Simulation summary

## a-SiO₂ (4.1 OH/nm²), reaction O-H* + Hf(NO3)4 → O-Hf(NO3)3* + HNO3 at a full inhibitor layer of bis(dimethylamino)dimethylsilane (bound by SiMe2(NMe2)2 + H* → SiC4H12N* + C2H7N; 2.1 per nm²), less one molecule per cell,, surface cell area 1.45 nm²
r²SCAN+rVV10 results
remark: not checked against measurements; one patch of a glass that a learned potential made; the reference layer relaxed to a lower form; the slab has a lower form
transition-state energy (relative to the separated reactants): -0.60 eV
activation barrier (from the adsorbed state): 0.31 eV
shift of the transition-state energy by the inhibitor (inhibited less uninhibited surface, each at its best site): -0.11 eV
reaction energy (from the separated reactants to the adsorbed products): -0.60 eV
reaction energy (from the separated reactants to the separated products): 0.04 eV